Simulation summary

Te3Se (space group Im-3m) by PBE+D3 (remark: doubtful) => enthalpy of mixing ΔH_mix with respect to pure Pm-3m tellurium and Pm-3m selenium 4.106 meV per atom